First-principles data

beta-silicon nitride, B–Mg complex (B_Si–Mg_Si), charge -2, spin 1/2, about Cs symmetry, nucleus: N with 1 B at 1.56 Å, 1 Si at 1.74 Å and 1 Mg at 2.00 Å, with the most spin; r2SCAN on HSE06 geometries; CQ(¹⁴N) 4.82 MHz; integrated spin magnetization in the atom's Voronoi volume 0.762 electrons